Computed values

intermetallic Ti$_{4}$Al(100) [Imma], film thickness 8.8 Å / rev-vdW-DF2 / electronic DOS in a window of about ±0.2 eV centered on the Fermi energy: 1.658 states/eV per atom
MgFe$_{6}$Ge$_{4}$ (magnesium iron germanide) [R$\bar{3}$m], (0001) slab, film thickness 6.5 Å / PBEsol (remark: doubtful) / electronic DOS in a window of about ±0.2 eV centered on the Fermi energy: 0.846 states/eV per atom / spin polarization near the Fermi level: -38.49 %
intermetallic NbSn(001) [Cmcm], film thickness 17.7 Å / HSE06 / electronic DOS in a window of about ±0.2 eV centered on the Fermi energy: 0.370 states/eV per atom
intermetallic TiPdNiAu, (100) thin film, t ≈ 8 Å, outermost Au atoms replaced with Cd / LDA / electronic DOS in a window of about ±0.2 eV centered on the Fermi energy: 0.741 states/eV per atom
Zr2Ta2WC5 [C2/m] / HSE06 / electronic DOS in a window of about ±0.2 eV centered on the Fermi energy: 0.268 states/eV per atom
intermetallic RuRh$_{4}$Al$_{5}$(101) [P4/mmm], film thickness 5.8 Å / PBEsol / electronic DOS in a window of about ±0.2 eV centered on the Fermi energy: 0.633 states/eV per atom
intermetallic MoRu$_{4}$Co [P$\bar{6}$m2] / HSE06 / electronic DOS in a window of about ±0.2 eV centered on the Fermi energy: 0.746 states/eV per atom / spin polarization near the Fermi level: -11.38 % / maximum site-projected spin moment: 2.174 μ_B
delta′-Ti2N [I41/amd], (101) surface, 11.2 Å film / HSE06 / electronic DOS in a window of about ±0.2 eV centered on the Fermi energy: 0.450 states/eV per atom
intermetallic Ni$_{3}$CuAl$_{2}$(110) [P4/mmm], film thickness 4.1 Å / r2SCAN+rVV10 / electronic DOS in a window of about ±0.2 eV centered on the Fermi energy: 0.512 states/eV per atom
LuAu3 [Pmmn], (100) surface, 4.9 Å film / HISS+SOC / electronic DOS in a window of about ±0.2 eV centered on the Fermi energy: 0.260 states/eV per atom
intermetallic Mg$_{3}$LaY$_{2}$Ir$_{3}$(010) [Amm2], film thickness 12.5 Å / HSE06 / electronic DOS in a window of about ±0.2 eV centered on the Fermi energy: 0.362 states/eV per atom
HfMn$_{2}$P$_{2}$ (hafnium manganese phosphide) [I4/mmm], (100) slab, film thickness 5.7 Å / LDA / electronic DOS in a window of about ±0.2 eV centered on the Fermi energy: 1.058 states/eV per atom / spin polarization near the Fermi level: -19.70 % / maximum site-projected spin moment: 0.643 μ_B